Calculated properties

compound	space group	case	method	remark	result
monoclinic AgGaSeS	#9	(0 1 0) surface, S-terminated, with Ga beneath, from the bulk band edges	hybrid DFT (HSE06)	-	VBM depth below vacuum 6.27 eV
monoclinic ordered Hf0.5Zr0.5O2	#7	(Ti_Hf–Al_Zr) defect complex, an ordered alloy	hybrid DFT (HSE06)	the host may rearrange around Al_Zr–Ti_Hf(+2); the host may rearrange around Al_Zr(+1); the host may rearrange around Ti_Hf(+2)	binding energy of the complex for Fermi level at the host's own trapped hole's level (positive = bound) 0.06 eV
Li2O	Pnma	(001) surface, ending in Li over O	DFT (r2SCAN)	-	unoccupied surface-state depth (E_c − E_ss) 3.54 eV; mean in-plane tensile surface stress -0.6 N/m
triclinic Ag2Cu(NO3)4	#2	(1 0 0) surface, terminated by half a layer of O, with NO (out of NO3) and O beneath and, on the other side, terminated by 2 O (out of NO3), with NO, half a layer of O and N beneath	DFT (r2SCAN)	-	mean surface excess energy per unit area 0.20 J/m²; mean tensile surface stress averaged over in-plane directions 0.3 N/m
monoclinic Ta2MoO6	#12	-	DFT (r2SCAN)	-	size of the spin moment per molybdenum atom with spin-orbit interaction included 1.59 Bohr magnetons
C12H10MgO5S	C2/c	(021) surface, ending in 2 H over half a plane of H2O2 and C2HO, from the bulk band edges	r2SCAN+rVV10	-	VBM depth below vacuum 5.88 eV
monoclinic Sr3CoRuO6	#15	(0 0 1) surface, Sr-terminated, with O beneath, from the bulk band edges	r2SCAN+U	-	VBM depth below vacuum 2.78 eV
HoAl3(BO3)4	R32	Si on Al's site	r2SCAN with HSE06 band edges	-	E_ZPL (hole capture, initial charge 0) 6.31 eV; Franck–Condon shift for hole capture at charge 0 2.41 eV; mean phonon energy ħω for hole capture at q = 0 88 meV; lower bound on the Huang–Rhys factor S for hole capture in charge state 0 27.2; classical barrier ΔE_b for non-radiative hole capture in the 0 charge state 1.58 eV; E_em (radiative h⁺ capture, initial charge 0) 3.90 eV
monoclinic ZrO2	P21/c	Ge on Zr's site next to interstitial F	PBE0	Ge_Zr–F_i(+2) can rearrange into a lower defect; Ge_Zr–F_i can rearrange into a lower defect; the host may rearrange around Ge_Zr–F_i(+2); F_i(+1) can rearrange into a lower defect; F_i can rearrange into a lower defect	binding energy of the complex for Ge_Zr• + F_i• ⇌ (Ge_Zr-F_i)•• (positive = bound) 0.14 eV
rhombohedral ordered LiTa0.5Nb0.5O3	#146	F_O center, site 9b at 0.05 0.34 0.78, in the growth that favours it most	r2SCAN with HSE06 band edges	further charges may be stable	E_f(q = +1, E_F = E_VBM) -3.39 eV; E_f(q = 0, E_F = E_VBM) 0.93 eV
cubic ZnSc2S4	#227	S_i center	r2SCAN with HSE06 band edges	-	(+/2+) level relative to the valence band maximum 0.24 eV; (+/2+) level's depth below the conduction band minimum 1.33 eV; (0/+) level relative to the valence band maximum 0.44 eV; donor ionization energy (0/+) 1.13 eV
Sr7Ru4O19	C2/m	(001) surface, ending in Sr over O	DFT (r2SCAN)	-	work function φ 3.27 eV
MgGa2SnAs4	I-42m	Al on Sn's site	hybrid DFT (HSE06)	-	acceptor ionization energy (-/0) 0.03 eV; (-/0) level's depth below the conduction band minimum 1.14 eV
4H-carborundum	-	(Va_Si–P_Si) defect complex	DFT (r2SCAN)	P_Si–v_Si(+1) can rearrange into a lower defect; P_Si–v_Si can rearrange into a lower defect	(0/+) level relative to the valence band maximum 0.44 eV
NbMn2	P63/mmc	(0001) surface, ending in half a plane of Mn over Nb	DFT (r2SCAN)	-	work function φ 3.53 eV
LiGaSi2O6 clinopyroxene	#15	Al_Si center	hybrid DFT (HSE06)	The perfect crystal gains by a distortion that a defect or a carrier set off in another calculation, so it is probably unstable at 0 K, and these numbers are for the undistorted form	acceptor ionization energy (-/0) 1.45 eV; (-/0) level's depth below the conduction band minimum 5.07 eV
orthorhombic Mg2VN3	#36	H_i center, in the growth that favours it most	r2SCAN with HSE06 band edges	-	E_f(q = +1, E_F = E_VBM) -0.71 eV; E_f(q = 0, E_F = E_VBM) 1.73 eV; E_f(q = -1, E_F = E_VBM) 4.78 eV
Ta12O29	C2/m	(20-1) surface, ending in O (out of TaO) over Ta (out of TaO2), 2 O (out of TaO2), Ta (out of TaO) and 2 O	DFT (r2SCAN)	-	γ_surf 0.91 J/m²
Sr3Tl5	Cmcm	(001) surface, ending in SrTl3 over Tl	DFT (r2SCAN)	-	work function φ 3.40 eV
Na3SbO3	I-43m	Na on Sb's site, in the growth that favours it most	r2SCAN with HSE06 band edges	further charges may be stable	ΔH_f (E_F = E_VBM + E_g/2) 2.79 eV
cubic antiperovskite Ca3BiN	-	C_N center, in the growth that favours it most	r2SCAN with HSE06 band edges	-	ΔH_f (E_F = E_VBM + E_g/2) 1.14 eV
orthorhombic Sr2CdAs2	#36	(0 1 0) surface, Sr-terminated, with As and Cd beneath, from the bulk band edges	r2SCAN+rVV10	-	E_vac − E_CBM 2.26 eV
MoS2	-	Si migration by the interstitial mechanism, bulk 2H, charge 0	hybrid DFT (HSE06)	this method missed its lab check	migration barrier in the (0 0 1) plane 0.63 eV
tetragonal V3Au2	#139	(1 0 3) surface, terminated by half a layer of V, with V and Au beneath	DFT (r2SCAN)	-	V magnetic moment (topmost sites, within atomic spheres) 1.57 Bohr magnetons
CuAu2F8	P21/c	(011) surface, ending in F over F, Au and F	DFT (r2SCAN)	-	Cu magnetic moment (topmost sites, within atomic spheres) 0.76 Bohr magnetons
orthorhombic Sr2Ga2S5	#61	(0 0 1) surface, Sr-terminated, with S beneath, from the bulk band edges	hybrid DFT (HSE06)	-	E_vac − E_CBM 1.37 eV
ZnSnAsP	I-42d	random alloy	hybrid DFT (HSE06)	-	band gap to the lowest conduction band at (0.5, 0.5, 0) on the Brillouin zone boundary 1.58 eV
cubic Nd4MgIr	#216	(1 1 1) surface, terminated by 3 Nd, with Mg3Ir beneath	DFT (r2SCAN)	-	work function φ 2.99 eV
tetragonal PrAuSb2	#129	(0 0 1) surface, Pr-terminated, with Sb beneath	r2SCAN+rVV10	-	work function φ 3.04 eV
α-quartz germanium(IV) oxide	#152	(Y_Ge–N_O) defect complex	hybrid DFT (HSE06)	N_O–Y_Ge(+3) can rearrange into a lower defect; N_O–Y_Ge(+3) may not be converged; N_O–Y_Ge can rearrange into a lower defect; the host may rearrange around N_O–Y_Ge(+2); a lower state of N_O–Y_Ge(+3) may be missing	(2+/3+) level relative to the valence band maximum 0.13 eV; (2+/3+) level's depth below the conduction band minimum 5.34 eV
orthorhombic ordered Mg0.25Zn0.75O	#31	(1 0 0) surface, MgZnO2-terminated, with Zn2O2 beneath, from the bulk band edges	DFT (r2SCAN)	-	E_vac − E_CBM 3.81 eV
monoclinic Bi2ScGaO6	#14	Va_O center, site 4e at 0.15 0.19 0.45	r2SCAN with HSE06 band edges	further charges may be stable	(0/2+) level relative to the valence band maximum 2.55 eV; (0/2+) level's depth below the conduction band minimum 1.38 eV; (2-/0) level relative to the valence band maximum 2.64 eV; (2-/0) level's depth below the conduction band minimum 1.29 eV